Calculated properties

a single Bi adatom at an A step (with a square microfacet) of Ru(0001) by DFT-PBEsol -> ΔE(terrace → step foot) -1.026 eV